Simulation summary

* reaction Ru(chd)(CO)3* → Ru(chd)(CO)2* + CO* on Ru(0001) precovered with 5.0 O per nm², 1.59 nm² cell, chd: 1,3-cyclohexadiene: harmonic transition-state theory on rev-vdW-DF2 (remark: this method missed its lab check on clean surfaces' barriers; may be too fast, as any rise to the separated fragments isn't counted) decadic logarithm of the forward rate coefficient in s⁻¹ at 200 °C 11.1, decadic logarithm of the forward rate coefficient in s⁻¹ at 300 °C 11.5, decadic logarithm of the forward rate coefficient in s⁻¹ at 400 °C 11.7, log10(reaction probability per collision from the gas) at 300 °C, site blocking by the layer ignored 0.0